Sn2SeTe [R-3m], (11-20) surface, 8.7 Å film by DFT-r2SCAN → γ_surf 0.19 J m-2